Simulation summary

HISS gives an As vacancy near the interface of HfO2 on Ga-terminated GaAs(001) (7.6 Å into the GaAs from interface 1, the upper cation-terminated (001) face of GaAs against HfO2, at a site bonded to 4 Ga) (remark: one site in one model; a metastable level in HSE06; the defect moves or rebonds away from this site; includes a wider rearrangement of the stack; the same calculation in HSE06 missed its lab check) a -2/-3 CTL relative to the GaAs VBM of 0.90 eV.

DFT-PBEsol predicts that Bi at the Σ5 (001) twist grain boundary in bcc Mo (one solute atom per 0.99 nm²) (remark: only its sign in r2SCAN was checked against measurements) has an effect of solute on work of separation, per solute atom, Rice-Wang (positive = cohesion-enhancing, negative = embrittling), ground-state solute site on either fracture surface of -3.46 eV.

TASK predicts that O interstitial near the Ge(001) interface with Al$_{2}$O$_{3}$ (0.5 Å into the Ge from interface 2, the lower (001) face of Ge against Al2O3, bonded to 3 Ge at charge 0, bonded to 1 Al + 2 Ge at charge -2) (remark: one site in one model; a metastable level in HSE06; includes a wider rearrangement of the stack; the defect moves or rebonds away from this site; not converged with the cell's size; its depth differs with its charge; the same calculation in HSE06 missed its lab check) has an ε(-1/-2) − E$_{VBM}$, Ge of 0.73 eV.

DD-PBE0 on HSE06 geometries gives a Sc substitutional on Hf in HfZrO$_{4}$ (hafnium zirconate) [Pc] (polar orthorhombic phase, Hf and Zr in alternate (001) planes, charge +1, spin 1, about C1 symmetry, nucleus: Sc with 7 O at 2.08 to 2.25 Å, part of the defect, 2.15 Å from the atom with the most spin) (remark: not checked against measurements; a lower, rearranged state exists; the sign means little, as η is near 1) a scandium-45 quadrupole coupling constant (QCC) of 13.0 MHz.

r2SCAN+rVV10 gives the band of the O-H stretch of hydrogen-bonded OH bonded to Si (the lower in wavenumber of 2 such; one mode per cell) at the reacting site before the step O-H* + SiMe3(OEt) → O-SiMe2(OEt)* + CH4 on a-SiO$_{2}$ (4.1 OH/nm²) (A$_{cell}$ = 1.5 nm²) (remark: not checked against measurements; one small patch, and a learned potential made the glass) an I$_{IR}$ per cell (E ⊥ surface) of 0.1 km/mol.

ωB97X-D3(BJ) gives the transition state of the gas-phase protolysis Nb(N(CH3)2)5 + H2O2 → Nb(N(CH3)2)4(OOH) + HN(CH3)2 (via the spin-singlet route) a Nb···N separation in the bond undergoing cleavage of 2.25 Å, a Mayer bond order for the Nb-N bond being cleaved of 0.54, a H···O separation in the bond undergoing cleavage of 1.22 Å, a Mayer bond order for the H-O bond being cleaved of 0.56, a Nb···O separation in the nascent bond of 2.36 Å and a Mayer bond order of the forming Nb-O bond of 0.53.

PBEsol on HSE06 geometries gives a N substitutional on O adjacent to a La substitutional on Zr in m-zirconium oxide (charge +1, spin 1/2, on the O site with 3 Zr at a mean 2.09 Å, about C1 symmetry, nucleus: La with 6 O at 2.24 to 2.44 Å and 1 N at 2.94 Å, part of the defect, 2.94 Å from the atom with the most spin) a ∫(ρ↑ − ρ↓) dV over the atom's Voronoi cell of 0.001 electrons.

LAK ΔSCF on r2SCAN geometries gives an O atom (neighbours Ga at 1.91 Å (which has 4 O), Ga at 1.94 Å (5 O), Ga at 2.04 Å (5 O), In at 2.51 Å (6 O); 2.64 Å from the defect) at an O vacancy holding one H (charge +1; as H on metal; the missing O was bonded to 2 Ga; nearest metals Ga at 1.8 Å, Ga at 2.4 Å, Zn at 2.7 Å, Ga at 2.9 Å and Zn at 3.0 Å) in amorphous In-Ga-Zn oxide (In:Ga:Zn = 1:4:1) (remark: not checked against measurements; a learned potential made the glass; without the cell's charged background, about 0.2 eV higher per unit of positive charge) an O 1s BE shift vs. mean O BE of the defect-free film of 0.82 eV.

ωB97M-V/SMD//B3LYP-D4 predicts that the aqueous Si–O cleavage intermediate of Si(OH)$_{3}$-OSiH$_{3}$ (cluster model for SiO$_{2}$) with H$_{3}$PO$_{4}$ as the attacking reagent (4 further explicit waters, etchant at 1 mol/L, associative path; at this point: adduct) has a Wiberg bond order (WBO) of the silicon–oxygen bond to the leaving group of 0.59, an IAO partial charge of the central Si of 1.87 e and an IAO charge on the leaving O of -1.04 e.

PBEsol + harmonic transition-state theory on rescaled r2SCAN geometries and vibrations gives interstitial H ($\mathrm{H_{i}}$) diffusion in hexagonal TaN (tantalum mononitride) [P$\bar{6}$2m] (over-barrier hopping only, D$_{min}$ direction, lying in the (001) plane) (remark: not checked against measurements) a log₁₀ D (D in m²/s) at 100 °C of -46.5, a log₁₀ D (D in m²/s) at 400 °C of -28.2, a log₁₀ D (D in m²/s) at 800 °C of -19.6 and a log₁₀ of the diffusivity prefactor in m²/s at 400 °C of -5.3.

rev-vdW-DF2 gives H$_{2}$O adsorbed on Si-terminated IrSi(011) (b < a < c) precovered with 15.3 Si nm⁻² (lateral cell area: 1.57 nm²) (remark: the surface itself rearranges; the layer is metastable) a net adsorbate charge (Bader partitioning of the electron density) of -0.07 e, a ΔWF on adsorption of -0.17 eV and a highest adsorbate normal-mode frequency (harmonic approximation) of 3456 cm^-1.

DFT-r2SCAN gives a Ga atom (bonded to 4 O at 1.80 to 1.87 Å) in amorphous Ga$_{2}$O$_{3}$ (a-Ga$_{2}$O$_{3}$) (quenched, defect-free, sample ID 7) (remark: such values missed their lab check; a learned potential made the glass) a ⁷¹Ga quadrupole coupling C_Q (eQV_zz/h) of 15.2 MHz and an electric-field-gradient (EFG) asymmetry η of 0.85.

RPBE on r2SCAN geometries gives Pt on Ta's site in amorphous Ta40W35Si25 (mean over sites) (remark: not checked against measurements; a learned potential made the glass; only 2 sites gave a value; sites were chosen for an easy hop of the host's atom) a solute–vacancy binding energy for an adjacent Ta vacancy (positive = attraction) of 0.08 eV, an energy barrier for hopping into an adjacent Ta vacancy of 0.52 eV and a ΔQ relative to Ta self-diffusion (ΔE$_{m}$ − E$_{b}$, vacancy mechanism, E$_{b}$ > 0 for attraction) of -0.40 eV.

ωB97X-D3(BJ) gives the gas-phase ligand exchange Ru(CH3)Cp(CO)2 + AlCl3 → Ru(CH3)Cl(CO)2 + AlCpCl2 an interatomic distance R(Ru-Cl) of the newly created bond in the first product of 2.27 Å, a Mayer bond order of the new Ru-Cl bond in the first product of 0.85, a charge on Ru in the first product from Hirshfeld population analysis of 0.41 e, an Al-C distance (new bond, second product) of 2.19 Å, a Mayer bond index for the Al-C bond formed in the second product of 2.18 and a charge on the aluminum centre in the second product by Hirshfeld partitioning of 0.46 e.

DFT-r2SCAN gives a vanadium substitutional on La in hexagonal lanthanum(III) oxide [P$\bar{3}$m1] (overall spin moment 1 μB when the defect charge is +3, 0 μB when it is +2) (remark: one charge would lose its carrier to a band; from an extrapolated curve; such values missed their lab check) a lattice relaxation energy in charge state +3, starting from the relaxed structure of charge state +2 of 0.72 eV and a Huang–Rhys factor in charge state +3, starting from the geometry of charge state +2 of 29.

ωB97X-D3(BJ) predicts that the transition state for the oxidative addition reaction MoCl$_{4}$ + H$_{2}$S → MoH(SH)Cl$_{4}$ in the gas phase (triplet PES) has an imaginary frequency ν‡ (absolute value) of 287 cm^-1, a Cl–S bond length (additional bond between the reactants) of 2.70 Å, a Mayer bond order of the additional Cl–S bond between the two reactants of 0.32, a Hirshfeld group charge Q of the atoms originating from the first reactant of -0.05 e and a spin density summed over the first reactant's atoms of 1.24.